First-principles data

We ran optB86b-vdW on Pd2MnGa [Fm-3m] (at 10 GPa) and found that its mean density of states in a window of roughly ±0.2 eV centred on E_F is 0.485 states/eV per atom, its average electron speed at the Fermi level is 6.229 10⁵ m/s, its spin polarisation of the electronic states near the Fermi level is -22.32 % and its largest local magnetic moment (spin contribution) is 3.659 μ_B. When Ti5W4Ir [P4/mmm] is calculated with DFT-LDA, the mean density of states in a window of roughly ±0.2 eV centred on E_F is 1.220 states/eV per atom. We ran r2SCAN-L on NbAlF3 [Pm-3m] (on the lattice of NbInF3) and found that its mean density of states in a window of roughly ±0.2 eV centred on E_F is 1.420 states/eV per atom. When Sr2V2O5 [Pmmm] is calculated with DFT-LDA, the mean density of states in a window of roughly ±0.2 eV centred on E_F is 0.490 states/eV per atom and the largest local magnetic moment (spin contribution) is 0.034 μ_B. We ran r²SCAN on Ti5Pd [P4/mmm] and found that its mean density of states in a window of roughly ±0.2 eV centred on E_F is 1.153 states/eV per atom. We ran AM05 on CsCl-type RhAl and found that its mean density of states in a window of roughly ±0.2 eV centred on E_F is 0.288 states/eV per atom and its average electron speed at the Fermi level is 5.476 10⁵ m/s. When NiPd4In [Cmmm] (at 3 GPa) is calculated with r²SCAN, the mean density of states in a window of roughly ±0.2 eV centred on E_F is 0.655 states/eV per atom, the spin polarisation of the electronic states near the Fermi level is -46.31 % and the largest local magnetic moment (spin contribution) is 0.834 μ_B. When La3RhZn3Sn2 [P-62m] is calculated with GGA-PBEsol, the mean density of states in a window of roughly ±0.2 eV centred on E_F is 0.380 states/eV per atom. We ran LAK on La2Ni4CuSi3 [P-4m2] and found that its mean density of states in a window of roughly ±0.2 eV centred on E_F is 0.644 states/eV per atom. We ran r²SCAN on BaGe5 [P6/mmm] (remark: doubtful) and found that its mean density of states in a window of roughly ±0.2 eV centred on E_F is 0.296 states/eV per atom. We ran WC on MgAl2B6 [P6/mmm] and found that its mean density of states in a window of roughly ±0.2 eV centred on E_F is 0.092 states/eV per atom. We ran GGA-PBEsol on IrRu5 [Cmmm] and found that its mean density of states in a window of roughly ±0.2 eV centred on E_F is 0.973 states/eV per atom. When SnSe [P63/mmc] (on the lattice of SnS) is calculated with r2SCAN-L, the mean density of states in a window of roughly ±0.2 eV centred on E_F is 0.202 states/eV per atom and the average electron speed at the Fermi level is 6.755 10⁵ m/s. We ran r²SCAN on Cu2Ge2PBi3 [C2] and found that its mean density of states in a window of roughly ±0.2 eV centred on E_F is 0.214 states/eV per atom. We ran DFT-LDA on D022 NbPd3 [I4/mmm] (+1.2% biaxial strain in the (001) plane) and found that its mean density of states in a window of roughly ±0.2 eV centred on E_F is 0.468 states/eV per atom, its average electron speed at the Fermi level is 4.570 10⁵ m/s, its total energy per atom referenced to zero strain is 4.157 meV/atom and its direction-averaged in-plane stress σ_ip (positive for tension) is 3.768 GPa. We ran PBEsol+SOC on AgErS2 [R-3m] and found that its mean density of states in a window of roughly ±0.2 eV centred on E_F is 1.528 states/eV per atom, its largest local magnetic moment (spin contribution) is 2.495 μ_B and its largest orbital moment magnitude on any atom is 3.148 μ_B. We ran HISS on NbNiSi3 [Cmmm] (+0.8% uniaxial strain along [001]) and found that its mean density of states in a window of roughly ±0.2 eV centred on E_F is 0.376 states/eV per atom, its total energy per atom referenced to zero strain is 0.646 meV/atom and its σ (uniaxial, tension positive) is 1.942 GPa. When BaPbTa2S6 [P4/mmm] is calculated with GGA-PBEsol (remark: doubtful), the mean density of states in a window of roughly ±0.2 eV centred on E_F is 0.303 states/eV per atom. We ran GGA-PBEsol on Ni2AgCu2Al5 [C2/m] (+2.4% biaxial strain in the (010) plane, other dimensions held) and found that its mean density of states in a window of roughly ±0.2 eV centred on E_F is 0.300 states/eV per atom and its direction-averaged in-plane stress σ_ip (positive for tension) is 6.278 GPa. We ran r²SCAN on Sn3ZnS4 [R-3m] and found that its mean density of states in a window of roughly ±0.2 eV centred on E_F is 0.067 states/eV per atom. We ran r²SCAN on V2CSb [P6_3/mmc] (+4.5% biaxial strain in the (0001) plane, other dimensions held) and found that its mean density of states in a window of roughly ±0.2 eV centred on E_F is 0.900 states/eV per atom, its total energy per atom referenced to zero strain is 61.51 meV/atom and its direction-averaged in-plane stress σ_ip (positive for tension) is 14.66 GPa. We ran r²SCAN on TiRuRhAl [F-43m] (-1.2% biaxial strain in the (110) plane) and found that its mean density of states in a window of roughly ±0.2 eV centred on E_F is 0.045 states/eV per atom, its total energy per atom referenced to zero strain is 6.119 meV/atom and its direction-averaged in-plane stress σ_ip (positive for tension) is -5.684 GPa. We ran GGA-PBEsol on Eu2STe [P4/mmm] (+2% uniaxial strain along [100]) (remark: doubtful: the average over energy may be far from the value at the Fermi level itself, and can even change the other way) and found that its mean density of states in a window of roughly ±0.2 eV centred on E_F is 2.130 states/eV per atom. When hcp Ta is calculated with WC, the mean density of states in a window of roughly ±0.2 eV centred on E_F is 1.326 states/eV per atom.